| Crystal | Symmetry | Case | Functional | Remark | Result |
|---|---|---|---|---|---|
| polar orthorhombic HfO2 (space group Pca2_1) with 6.25% of the cations replaced by Y and 6.25% by V | - | stress-free, one quasi-random Hf28Y2V2O64 cell, uniform polarization reversal with oxygen crossing the cation planes, through Pbcm | DFT-PBEsol | not checked against measurements | activation barrier for ferroelectric switching 135.8 meV per formula unit; energy offset of the reversed-polarization state from the starting state, without dopant migration 6.8 meV per formula unit; c-axis spontaneous polarization, half the polarization change on switching 73.4 μC/cm² |
| InGaZnO4 (amorphous, initially bare) after HCl adsorption to a surface coverage of 3.4 per square nanometer | - | 1.16 nm² cell | r²SCAN+rVV10 | a rebuilt layer, which a real surface needn't reach; one patch of a glass that a learned potential made | mean net atomic charge (Bader) before modification, surface Ga that gains 1 added Cl neighbors 1.90 e; mean Bader charge of surface Ga bonded to 1 added Cl, after modification 1.86 e; initial mean bond distance to back-bonded O neighbours, intact bonds, for surface Ga that takes up 1 added Cl 1.852 Å; final mean length of surviving Ga–O back bonds at surface Ga coordinated by 1 added Cl 1.851 Å |
| non-crystalline In–Ga–Zn oxide with [In]:[Ga]:[Zn] = 4:1:1 | - | In atom (bonded to 5 O; 2.57 Å from the defect) at interstitial H (charge -1; as a hydroxyl; nearest metals Zn at 2.4 Å, In at 2.6 Å, In at 2.7 Å, In at 3.0 Å and In at 3.3 Å) | DFT-r2SCAN | such values missed their lab check, which had only other elements; a learned potential made the glass; metals trap two of the electrons, and in HSE06 such forms are almost never as stable as charge +1; includes a lasting rearrangement of the glass | ¹¹⁵In quadrupolar coupling constant C_Q -134 MHz; η (EFG) 0.39 |
| bare (0001) β-Si3N4 | - | Hf atom (bonded to 4 N, and to 3 N of the surface) of intact adsorbed Hf(NEtMe)4, coverage 0.67 per nm² | r²SCAN+rVV10 | the surface is metastable, as it has a lower form; partly dissociated, with a bond stretched by over 18% | d_min(Hf–N) 2.12 Å; longest Hf–N bond 2.50 Å; shortest Hf–N bond length to the surface 2.30 Å; length of the longest bond from hafnium to surface nitrogen 2.40 Å; vertical offset Δz from the highest non-H atom of the pre-adsorption surface 1.1 Å |
| GaSb (space group F-43m) doped with 5.5×10²⁰ cm⁻³ Te occupying 3.12% of the Sb sublattice | - | periodic array of neutral dopants, at the undoped r2SCAN+rVV10 lattice, no spin-orbit coupling | LAK on r²SCAN geometries | not checked against measurements | host-core-aligned shift of the valence band maximum (VBM) with doping -0.065 eV; remaining spectral weight at the top of the valence band 99 %; Te-projected weight of the valence-band edge 1.7 %; ΔEC on doping (host-core aligned) -0.077 eV; CBM spectral weight 99 %; proportion of the CBM wavefunction residing on Te 3.1 % |
| the aqueous cleavage of the Si-O bond of Si(GeH3)3-OH (a cluster model of SiGe) by water | - | 3 further explicit waters, in pure water, associative path | ωB97M-V/SMD//B3LYP-D4 | this method missed its lab check; in ωB97M-V/SMD it lies below a neighboring minimum, so is no barrier from that side | Gibbs free energy ΔG at 25 °C of the second transition state, in which the Si–O bond breaks and H is transferred, referenced to infinitely separated reactants 81.0 kJ mol⁻¹ |
| non-crystalline In–Ga–Zn oxide with [In]:[Ga]:[Zn] = 1:4:1 | - | Zn atom (with a share of the trapped electrons; neighbours O at 1.96 and 2.06 Å; H at 2.23 Å; nearest metal Ga at 2.41 Å; 1.56 Å from the defect) at an O vacancy holding one H (charge -1; as H on metal; the missing O was bonded to 2 Ga and 1 Zn; nearest metals Zn at 1.6 Å, Ga at 1.7 Å, Ga at 1.9 Å, Ga at 3.2 Å and Ga at 3.2 Å) | LAK ΔSCF on r²SCAN geometries | not checked against measurements; a learned potential made the glass; metals trap two of the electrons, and in HSE06 such forms are almost never as stable as charge +1; without the cell's charged background, about 0.2 eV higher per unit of positive charge | Zn 2p binding energy relative to the average for zinc in the defect-free film 0.38 eV |
| Al2SbAs | P-4m2 | Ba on Al's site, an ordered alloy | r²SCAN+rVV10 with HSE06 band edges | spin-orbit coupling matters here, and is left out; this method missed its lab check | (+/0) thermodynamic transition level above the valence band edge 0.20 eV; (+/0) thermodynamic transition level below the conduction band edge 1.13 eV; (0/-) thermodynamic transition level above the valence band edge 0.67 eV; (0/-) thermodynamic transition level below the conduction band edge 0.66 eV |
| V_O near the a-Al2O3/a-SiO2 interface | - | 0.9 Å into the amorphous SiO2 from interface 1, total charge 0, reaction: Si-Si + H2O → Si-OH + H-Si | r²SCAN + transition-state theory with a kT/h prefactor | one path at one site in one model; an end point may not be fully relaxed; more than one step, with one saddle converged; not checked against measurements | log10(k_forward [s⁻¹]), ZPE included, at 125 °C -9.7; log10(k_forward [s⁻¹]), ZPE included, at 400 °C -0.2 |
| Ta2N | P-3m1 | free-standing 1.87 nm thick (01-11) film, 24 atomic layers, both faces Ta-terminated and cut 0.18 Å above the next N layer, 300 K, current along [11-2-3] | PBEsol + non-self-consistent spin-orbit coupling on rescaled r²SCAN geometries | not checked against measurements | width-normalised ballistic conductance for a chemical potential shift of -0.2 eV 10.5 G₀/nm; width-normalised ballistic conductance for a chemical potential shift of -0.1 eV 11.1 G₀/nm; width-normalised ballistic conductance for a chemical potential shift of +0.1 eV 13.7 G₀/nm; width-normalised ballistic conductance for a chemical potential shift of +0.2 eV 15.0 G₀/nm |
| vitreous MgSiO3 | - | one Kr atom, at one cell's bottleneck, in a ring of 2 Mg, 3 Si and 5 O atoms, centred 1.69 Å from the nearest atom of the undisturbed glass, closest contact Kr to O 2.57 Å | rev-vdW-DF2 on r²SCAN+rVV10 geometries | not checked against measurements; a learned potential made the glass; bonds of the glass change; counted from a lower form of the glass | permeation activation energy EP (maximum along the most favorable pathway through the glass, measured from the free gas) 4.05 eV; diffusion activation energy ED (maximum along the most favourable pathway through the glass, measured from the most stable site) 3.91 eV |
| ruthenium monosilicide | Pm-3m | Ta at the Ru position (Ta_Ru), rich limits set by the pure elements or spontaneous vacancies, ignoring other compounds | PBEsol on r²SCAN geometries | not checked against measurements | heat of solution of bulk tantalum at the Ru-rich limit 1.29 eV; heat of solution of bulk tantalum at the Si-rich limit 0.37 eV |